DFT results

SnSi5C6 (space group P3m1, No. 156); rev-vdW-DF2 (remark: doubtful: it includes the strain energy of another functional's geometry); energy of formation -0.01 eV/atom
HfTi2Nb3N6 (space group Pmm2); r2SCAN meta-GGA; calculated band gap 0.00 eV